Simulation summary

We ran LAK on r²SCAN geometries on a Zn atom (with a share of the trapped electrons; neighbours O at 1.92 and 1.99 Å; nearest metal Zn at 2.43 Å; 4.69 Å from the defect) at interstitial H (charge -1; as a hydroxyl; nearest metals Zn at 2.5 Å, Zn at 2.5 Å, In at 2.7 Å, In at 2.9 Å and Zn at 3.0 Å) in amorphous In-Zn oxide (In:Zn = 1:2) (remark: such values missed their lab check; a learned potential made the glass; it may ionize in a larger cell; metals trap two of the electrons, and in HSE06 such forms are almost never as stable as charge +1; includes a lasting rearrangement of the glass) and found that its quadrupole coupling C_Q of ⁶⁷Zn is 42.1 MHz and its field-gradient asymmetry η is 0.71.